DFT results

Compound	Space group	System	Functional	Result
Remeika phase La<sub>3</sub>Co<sub>4</sub>Sn<sub>13</sub>	-	indium at the tin position (12-fold site), on 1 of 26 sublattice sites	GGA-PBEsol	unit-cell parameter a 9.547 Å; mean distance between the dopant and its 12 nearest neighbours 3.261 Å; per-atom volume change ΔV/V<sub>0</sub> -0.025 %
GaNbC<sub>2</sub>	#186	-	GGA-PBE	unit-cell parameter a 3.434 Å; cell length c 10.87 Å